Calculated properties

DFT-HSE06 predicts that Ga₄Co₄CaSr in F222 (superlattice with 1/1 periodicity) (remark: doubtful) has a hole eff. mass (directional harmonic avg.) of 0.307 m_0.